First-principles data

IrAl (Pm-3m), Mo diffusing by the vacancy mechanism, replacing aluminum, with an aluminum-site vacancy as its partner; DFT-r2SCAN; Q_Bader(Mo), lowest-energy state: 0.93 e; Mo magnetic moment in the lowest-energy configuration: 1.47 μB; relaxation volume Ω_rel of the lowest-energy state: -1.4 Å^3; nearest molybdenum-iridium separation in the lowest-energy state: 2.61 Å; nearest molybdenum-aluminum separation in the lowest-energy state: 2.96 Å